Computed values

[r²SCAN] Ba3MgRe2N6 (P-3m1): formation energy from the elements = -0.89 eV atom⁻¹
[r²SCAN] Gd3YO6 (R-3): shear modulus = 58.9 GPa, modulus of elasticity = 155 GPa, negative ratio of transverse to axial strain = 0.32, ρ = 7.00 g/cm³, bulk modulus (K) = 142 GPa, elastic anisotropy (universal index) = 0.22
[r²SCAN+rVV10] orthorhombic BaEr2Te4 (Pnma, no. 62): Ba 5p electron count per atom (filled states) = 6.0, occupied Ba 5p band centre relative to the VBM = -13.34 eV, Er 5d electron count per atom (filled states) = 1.9, Te 5s electron count per atom (filled states) = 1.7, occupied Te 5s band centre relative to the VBM = -10.45 eV, Te 5p electron count per atom (filled states) = 4.8
[r²SCAN] orthorhombic YZr2Ru (Immm, no. 71): electric field gradient V_zz at Y = -7.36 ×10²¹ V/m², EFG asymmetry (Y) = 0.67, electric field gradient V_zz at Zr = 6.67 ×10²¹ V/m², EFG asymmetry (Zr) = 0.74, magnitude of e²qQ/h at the Zr site = 28.4 MHz, maximum zirconium nuclear quadrupole resonance (NQR) frequency = 7.83 MHz
[r²SCAN] tetragonal YZrPt6 (P4/mmm, no. 123): volume = 16.7 Å³/atom
[r²SCAN] orthorhombic CuAu6In (Amm2, no. 38): absorptive part ε_2 of the interband dielectric function averaged from 800 to 2500 nm = 25
[HSE06] monoclinic Na2Cd2OsO6 (C2/m, no. 12): calculated direct gap E_g^dir = 1.20 eV
[r²SCAN] Ba3ReO5Cl2 (Cmcm): ΔE to next VB (same spin) = 0.00 eV
[r²SCAN+U] monoclinic Mn(SO4)F (C2/c, no. 15): ⟨μ_spin(Mn)⟩ including induced moments = 4 μB
[r²SCAN] cubic Mn4GeSe8 (F-43m, no. 216): B_0 = 46 GPa
[r²SCAN+U] monoclinic GdYb2VO6 (C2/m, no. 12): Gd 5d partial density of states at the Fermi level per eV per Gd atom = 0.057, Gd 4f partial density of states at the Fermi level per eV per Gd atom = 0.004, Yb 5d partial density of states at the Fermi level per eV per Yb atom = 0.048, Yb 4f partial density of states at the Fermi level per eV per Yb atom = 4.81, V 3d partial density of states at the Fermi level per eV per V atom = 0.46, O 2p partial density of states at the Fermi level per eV per O atom = 0.035
[HSE06] monoclinic VSbS4 (C2/m, no. 12): calculated direct gap E_g^dir = 1.21 eV, calculated band gap with SOC = 1.21 eV